crystal; case; functional; remark; VIE [eV]; adiabatic IP [eV]; EA_vert [eV]; adiabatic electron affinity (EA_a) [eV]; anion vertical detachment energy [eV]
gaseous IrHF3; name: trifluorohydridoiridium; PBE0-D3(BJ)//ωB97X-D3(BJ); not checked against measurements; 10.80; 10.14; 2.32; 3.66; 4.29